Simulation summary

Calculations on rhombohedral Sc$_4$PtAu$_2$Ga (R$\bar{3}$m) with DFT-r2SCAN yield a volume per atom of 18.8 Å³ per atom.
With DFT-PBEsol, we obtain for rhombohedral Pt$_2$Cu$_3$Al$_2$ (R3m) a volume per atom of 13.5 Å³ per atom.
Calculations on D0c Pt$_3$Al with EAM (force field) (remark: doubtful) yield a volume per atom of 15.0 Å³ per atom.
With DFT-HSE06, we obtain for orthorhombic SrCd$_2$Pt (Cmcm) a volume per atom of 24.5 Å³ per atom.
With DFT (LDA), we obtain for UCo3 (R-3m) (+3% biaxial strain in the (0001) plane) a volume per atom of 12.8 Å³ per atom.
With BLYP, we obtain for hexagonal CoCd (P6/mmm) (↑↑ spin arrangement) a volume per atom of 19.0 Å³ per atom.
Calculations on monoclinic Si$_2$HCl$_5$ (P2$_1$/c) (+2.4% [001] uniaxial strain) with r2SCAN+D3(BJ) yield a volume per atom of 26.5 Å³ per atom.
Calculations on trigonal RuCo$_2$NiSi$_2$ (P3m1) with DFT-r2SCAN (remark: doubtful) yield a volume per atom of 11.2 Å³ per atom.
Calculations on tetragonal Ag$_8$Ni (I4/mmm) with SevenNet-l3i5 (machine-learned potential) yield a volume per atom of 17.3 Å³ per atom.
Calculations on tetragonal Mg$_3$Zr$_4$Al (P4/mmm) with MS-B86bl yield a volume per atom of 21.3 Å³ per atom.
Calculations on CoCuIn (I4mm) (at 8 GPa) with MACE-MPA-0 (machine-learned potential) yield a volume per atom of 13.5 Å³ per atom.
Calculations on Ti3TaCo4 (R-3m) with PET-OMat-S (machine-learned potential) yield a volume per atom of 13.5 Å³ per atom.